S on the Sc site at the Σ5 (210)[001] symmetric tilt grain boundary of L1_2 Al3Sc, number of solute atoms per unit GB area = 2.68 nm⁻²
functional: PBEsol + Landauer transport
remark: the same calculation in r2SCAN missed its lab check on pure metals' clean boundaries; may not be converged
ΔRA relative to the clean boundary: 0.64 fΩ m²
area-specific resistance: 2.12 fΩ m²
mean electron reflectivity: 55.1 %
Landauer conductance per unit area: 0.2601 ×10¹⁵ S/m²